Calculated properties

According to r2SCAN, interstitial O2 in a-InGaZnO with In:Ga:Zn = 10:1:1 (charge -1, as a superoxide ion, with O bonded to In at 2.30 Å, Zn at 2.33 Å, In at 2.35 Å, and O bonded to Zn at 2.13 Å, In at 2.25 Å) (remark: a learned potential made the glass) has a d(O–O) of 1.333 Å, a highest local vibrational mode frequency of the defect (harmonic, frozen host) of 1077 cm⁻¹ and a mean Bader charge on those oxygen atoms of -0.42 e.
According to r2SCAN, an interstitial O2 molecule in amorphous In-Zn oxide (In:Zn = 2:1) (charge -2, as a peroxide ion, with O bonded to Zn at 1.95 Å, In at 2.22 Å, Zn at 2.37 Å, and O bonded to In at 2.18 Å, In at 2.22 Å, Zn at 2.27 Å) (remark: a learned potential made the glass) has a d(O–O) of 1.454 Å, a highest local vibrational mode frequency of the defect (harmonic, frozen host) of 918 cm⁻¹ and a mean Bader charge on those oxygen atoms of -0.71 e.
At the r2SCAN level, oxygen interstitial (O_i) in a-In-Ga-Zn-O with In:Ga:Zn = 4:1:1 (charge 0, as a peroxide ion, with O bonded to In at 2.32 Å, In at 2.35 Å, Zn at 2.49 Å, and O bonded to In at 2.24 Å, In at 2.27 Å, In at 2.62 Å) (remark: a learned potential made the glass) shows a d(O–O) of 1.495 Å, a highest local vibrational mode frequency of the defect (harmonic, frozen host) of 836 cm⁻¹ and a mean Bader charge on those oxygen atoms of -0.72 e.
According to r2SCAN, interstitial O2 in a-InGaZnO with In:Ga:Zn = 3:2:1 (charge 0, as a triplet O2 molecule, with O bonded to no metal, and O bonded to In at 2.58 Å) (remark: a learned potential made the glass) has a d(O–O) of 1.217 Å, a highest local vibrational mode frequency of the defect (harmonic, frozen host) of 1476 cm⁻¹ and a mean Bader charge on those oxygen atoms of -0.10 e.
According to r2SCAN, amorphous Ga-Zn-O (Ga:Zn = 1:1) containing one interstitial O2 molecule (charge -1, as a superoxide ion, with O bonded to Ga at 2.09 Å, and O bonded to Zn at 2.23 Å) (remark: a learned potential made the glass) has a d(O–O) of 1.319 Å, a highest local vibrational mode frequency of the defect (harmonic, frozen host) of 1186 cm⁻¹ and a mean Bader charge on those oxygen atoms of -0.40 e.
At the r2SCAN level, interstitial O in amorphous Ga-Zn-O with an Ga/Zn atomic ratio of 1/5 (charge 0, as a peroxide ion, with O bonded to Zn at 1.99 Å, Zn at 2.02 Å, and O bonded to Zn at 2.05 Å, Zn at 2.12 Å) (remark: a learned potential made the glass) shows a d(O–O) of 1.505 Å, a highest local vibrational mode frequency of the defect (harmonic, frozen host) of 811 cm⁻¹ and a mean Bader charge on those oxygen atoms of -0.70 e.
At the r2SCAN level, interstitial O in amorphous In-Zn-O with an In/Zn atomic ratio of 1/5 (charge 0, as a peroxide ion, with O bonded to Zn at 1.96 Å, Zn at 2.01 Å, Zn at 2.17 Å, and O bonded to Zn at 2.05 Å, In at 2.20 Å) (remark: a learned potential made the glass) shows a d(O–O) of 1.520 Å, a highest local vibrational mode frequency of the defect (harmonic, frozen host) of 819 cm⁻¹ and a mean Bader charge on those oxygen atoms of -0.72 e.
According to r2SCAN, an interstitial O2 molecule in amorphous InGaZnO4 (cooled at 3 K/ps) (charge 0, as a triplet O2 molecule, with O bonded to Zn at 2.43 Å, and O bonded to no metal) (remark: a learned potential made the glass) has a d(O–O) of 1.220 Å, a highest local vibrational mode frequency of the defect (harmonic, frozen host) of 1463 cm⁻¹ and a mean Bader charge on those oxygen atoms of -0.09 e.
At the r2SCAN level, interstitial O2 in a-InGaZnO with In:Ga:Zn = 1:3:2 (charge -1, as a superoxide ion, with O bonded to Ga at 2.20 Å, Ga at 2.21 Å, and O bonded to no metal) (remark: a learned potential made the glass) shows a d(O–O) of 1.321 Å, a highest local vibrational mode frequency of the defect (harmonic, frozen host) of 1189 cm⁻¹ and a mean Bader charge on those oxygen atoms of -0.40 e.
At the r2SCAN level, oxygen interstitial (O_i) in a-In-Ga-Zn-O with In:Ga:Zn = 1:2:1 (charge 0, as a peroxide ion, with O bonded to Ga at 1.89 Å, Zn at 2.09 Å, and O bonded to Zn at 2.03 Å, In at 2.16 Å) (remark: a learned potential made the glass) shows a d(O–O) of 1.488 Å, a highest local vibrational mode frequency of the defect (harmonic, frozen host) of 880 cm⁻¹ and a mean Bader charge on those oxygen atoms of -0.70 e.
At the r2SCAN level, interstitial O2 in a-InGaZnO with In:Ga:Zn = 1:1:2 (charge -1, as a superoxide ion, with O bonded to Zn at 2.09 Å, and O bonded to Zn at 2.09 Å, Zn at 2.48 Å) (remark: a learned potential made the glass) shows a d(O–O) of 1.328 Å, a highest local vibrational mode frequency of the defect (harmonic, frozen host) of 1159 cm⁻¹ and a mean Bader charge on those oxygen atoms of -0.40 e.
According to r2SCAN, a peroxide defect (q = +2) formed by hole self-trapping in amorphous In-Ga oxide with In:Ga = 1:5 (charge +2, as a peroxide ion, with O bonded to Ga at 1.87 Å, Ga at 2.09 Å, and O bonded to Ga at 2.02 Å, Ga at 2.07 Å) (remark: a learned potential made the glass) has a d(O–O) of 1.470 Å, a highest local vibrational mode frequency of the defect (harmonic, frozen host) of 907 cm⁻¹ and a mean Bader charge on those oxygen atoms of -0.71 e.
At the r2SCAN level, interstitial O in amorphous In-Ga-O with an In/Ga atomic ratio of 1/2 (charge 0, as a peroxide ion, with O bonded to Ga at 1.95 Å, In at 2.36 Å, and O bonded to Ga at 1.91 Å, In at 2.17 Å) (remark: a learned potential made the glass) shows a d(O–O) of 1.519 Å, a highest local vibrational mode frequency of the defect (harmonic, frozen host) of 852 cm⁻¹ and a mean Bader charge on those oxygen atoms of -0.71 e.
According to r2SCAN, interstitial O2 in a-InGaZnO with In:Ga:Zn = 1:4:1 (charge -2, as a peroxide ion, with O bonded to Ga at 1.87 Å, and O bonded to Ga at 1.86 Å) (remark: a learned potential made the glass) has a d(O–O) of 1.479 Å, a highest local vibrational mode frequency of the defect (harmonic, frozen host) of 896 cm⁻¹ and a mean Bader charge on those oxygen atoms of -0.69 e.
At the r2SCAN level, interstitial O2 in a-InGaZnO with In:Ga:Zn = 5:1:3 (charge -2, as a peroxide ion, with O bonded to Zn at 1.99 Å, In at 2.25 Å, and O bonded to Zn at 2.07 Å, In at 2.22 Å) (remark: a learned potential made the glass; in a larger cell the conduction band may take its electrons) shows a d(O–O) of 1.481 Å, a highest local vibrational mode frequency of the defect (harmonic, frozen host) of 874 cm⁻¹ and a mean Bader charge on those oxygen atoms of -0.72 e.
According to r2SCAN, a defect of charge +2 consisting of holes self-trapped as a peroxide in non-crystalline In2O3 (charge +2, as a peroxide ion, with O bonded to In at 2.15 Å, In at 2.30 Å, and O bonded to In at 2.15 Å, In at 2.20 Å) (remark: a learned potential made the glass) has a d(O–O) of 1.470 Å, a highest local vibrational mode frequency of the defect (harmonic, frozen host) of 888 cm⁻¹ and a mean Bader charge on those oxygen atoms of -0.69 e.
At the r2SCAN level, a peroxide defect formed by hole self-trapping (charge state +2) in amorphous In-Ga-Zn-O (In:Ga:Zn = 2:1:2) (charge +2, as a peroxide ion, with O bonded to Zn at 1.94 Å, Zn at 2.06 Å, Zn at 2.48 Å, and O bonded to Zn at 2.02 Å, Ga at 2.17 Å, Zn at 2.25 Å, Zn at 2.48 Å) (remark: a learned potential made the glass; the holes would rather be in the valence band) shows a d(O–O) of 1.519 Å, a highest local vibrational mode frequency of the defect (harmonic, frozen host) of 782 cm⁻¹ and a mean Bader charge on those oxygen atoms of -0.72 e.
At the r2SCAN level, amorphous In-Ga-O (In:Ga = 2:1) containing one interstitial O2 molecule (charge -1, as a superoxide ion, with O bonded to In at 2.36 Å, In at 2.37 Å, and O bonded to In at 2.26 Å, In at 2.38 Å) (remark: a learned potential made the glass) shows a d(O–O) of 1.315 Å, a highest local vibrational mode frequency of the defect (harmonic, frozen host) of 1184 cm⁻¹ and a mean Bader charge on those oxygen atoms of -0.41 e.
According to r2SCAN, self-trapped holes (a peroxide at charge +2) in amorphous Ga2O3 (charge +2, as a peroxide ion, with O bonded to Ga at 1.95 Å, Ga at 2.02 Å, and O bonded to Ga at 1.90 Å, Ga at 2.06 Å, Ga at 2.28 Å) (remark: a learned potential made the glass) has a d(O–O) of 1.487 Å, a highest local vibrational mode frequency of the defect (harmonic, frozen host) of 891 cm⁻¹ and a mean Bader charge on those oxygen atoms of -0.72 e.
At the r2SCAN level, a peroxide defect (q = +2) formed by hole self-trapping in amorphous In-Zn oxide with In:Zn = 1:3 (charge +2, as a peroxide ion, with O bonded to Zn at 1.96 Å, Zn at 2.00 Å, and O bonded to Zn at 2.00 Å, Zn at 2.24 Å, In at 2.30 Å) (remark: a learned potential made the glass; the holes would rather be in the valence band) shows a d(O–O) of 1.494 Å, a highest local vibrational mode frequency of the defect (harmonic, frozen host) of 849 cm⁻¹ and a mean Bader charge on those oxygen atoms of -0.71 e.
At the r2SCAN level, interstitial O in amorphous In-Ga-Zn oxide (In:Ga:Zn = 1:1:4) (charge 0, as a peroxide ion, with O bonded to Zn at 1.94 Å, Zn at 1.94 Å, In at 2.54 Å, and O bonded to In at 2.12 Å, Zn at 2.21 Å) (remark: a learned potential made the glass) shows a d(O–O) of 1.502 Å, a highest local vibrational mode frequency of the defect (harmonic, frozen host) of 847 cm⁻¹ and a mean Bader charge on those oxygen atoms of -0.71 e.
According to r2SCAN, interstitial O in amorphous In-Ga oxide (In:Ga = 1:1) (charge 0, as a peroxide ion, with O bonded to Ga at 1.90 Å, In at 2.18 Å, In at 2.53 Å, and O bonded to In at 2.13 Å, In at 2.43 Å) (remark: a learned potential made the glass) has a d(O–O) of 1.478 Å, a highest local vibrational mode frequency of the defect (harmonic, frozen host) of 880 cm⁻¹ and a mean Bader charge on those oxygen atoms of -0.71 e.
According to r2SCAN, oxygen interstitial (O_i) in a-In-Ga-Zn-O with In:Ga:Zn = 1:3:6 (charge 0, as a peroxide ion, with O bonded to Ga at 1.92 Å, Zn at 2.13 Å, Zn at 2.19 Å, and O bonded to Zn at 2.08 Å, Ga at 2.08 Å) (remark: a learned potential made the glass) has a d(O–O) of 1.515 Å, a highest local vibrational mode frequency of the defect (harmonic, frozen host) of 790 cm⁻¹ and a mean Bader charge on those oxygen atoms of -0.73 e.
According to r2SCAN, amorphous In-Ga-O (In:Ga = 3:1) containing one interstitial O2 molecule (charge -1, as a superoxide ion, with O bonded to In at 2.24 Å, In at 2.35 Å, and O bonded to In at 2.31 Å) (remark: a learned potential made the glass) has a d(O–O) of 1.317 Å, a highest local vibrational mode frequency of the defect (harmonic, frozen host) of 1195 cm⁻¹ and a mean Bader charge on those oxygen atoms of -0.39 e.